First-principles data

Ru$_3$Ta$_6$Ca (space group #123), non-spin-polarized by r2SCAN meta-GGA -> mean atomic volume 17 Å³/atom
TaVO5 (space group Pnma) by r2SCAN+rVV10 -> formation energy -2.8 eV atom⁻¹
zinc-doped GaSb containing 14 mol% AlSb, with a dopant concentration of 10^19.8 cm⁻³, after growth in 10^−1 bar of hydrogen at 700 °C and anion share 0.9 followed by annealing at 400 °C by r2SCAN -> log₁₀(p/cm⁻³) 19.80, log₁₀ solid solubility (cm⁻³) 20.80, μ − μ$_{sat}$ -0.639 eV
Pb$_2$Pt$_2$Ac (space group #129), (100) surface by r2SCAN meta-GGA -> γ$_{surf}$ 0.6 J m⁻²
HfO2: polar orthorhombic HfO2 with 2 O, 1 Zr and 2 H added, and 1 Hf removed, in charge state +2, structure e02520 by PBEsol -> relative energy (starting structure = 0) -0.06 eV
Li2PdO2 (space group Immm) by r2SCAN meta-GGA -> theoretical density 4.89 g cm⁻³, decomposition energy ΔE$_d$ (compound minus competing phases) -37 meV/atom, cohesion energy 4.08 eV atom⁻¹ [measured: density = 4.85 g/cm³ (Li2CuO2 type, single crystal, X-ray density, single-crystal X-ray diffraction)]
LuPt2In (space group Fm-3m) by r2SCAN meta-GGA -> theoretical bandgap energy 0.0 eV
PbAsF$_9$ (space group #15) by optB86b-vdW -> theoretical density 4.84 g cm⁻³, decomposition energy ΔE$_d$ (compound minus competing phases) 23 meV/atom